First-principles data

transition-state theory on rev-vdW-DF2//r²SCAN+rVV10 gives the reaction [C6H5N]H* + Y(MeCp)3 → [C6H5N]Y(MeCp)2* + MeCpH (Y(MeCp)3 = tris(methylcyclopentadienyl)yttrium) at a full inhibitor layer of aniline (bound by aniline + OH* → C6H6N* + H2O; 4.2 per nm²) on a-HfO2 (6.7 OH/nm²) (1.19 nm² cell, gas at 10 Pa) (remark: not checked against measurements; from a constrained structure, not a true saddle; one patch of a glass that a learned potential made; the final products' energy is unknown; with estimated vibrations) a log10(r_net / s⁻¹) per site at 150 °C, competing reactions neglected of -40.0, a log10(r_net / s⁻¹) per site at 250 °C, competing reactions neglected of -33.0 and a log10(r_net / s⁻¹) per site at 350 °C, competing reactions neglected of -28.2.